First-principles data

## monoclinic ZrO2 [P21/c], chlorine–vacancy complex (Cl_O–V_O), charge -1, on the O site with 3 Zr at 2.05 to 2.16 Å
r2SCAN meta-GGA results
remark: such values missed their lab check, which had only other elements
ΔEB(Zr 3d) w.r.t. perfect bulk (initial-state approx., 1 atom, 1.9 Å from defect center): -1.53 eV
ΔEB(Zr 3d) w.r.t. perfect bulk (initial-state approx., 1 atom, 2.6 Å from defect center): -0.31 eV
ΔEB(Zr 3d) w.r.t. perfect bulk (initial-state approx., 1 atom, 2.9 Å from defect center): -0.67 eV
ΔEB(Zr 3d) w.r.t. perfect bulk (initial-state approx., 1 atom, 3.0 Å from defect center): 0.11 eV
ΔEB(Zr 3d) w.r.t. perfect bulk (initial-state approx., 1 atom, 3.6 Å from defect center): -0.01 eV
Zr 3d binding energy shift from the defect-free crystal in the initial-state approximation, for one atom 4.3 Å from the defect centre (lower value of 2 site types at this distance): -1.00 eV